Simulation summary

At the r2SCAN, calibrated level, ScFeAl (Amm2) (element: Fe) shows an isomer shift of ⁵⁷Fe of -0.01 mm/s.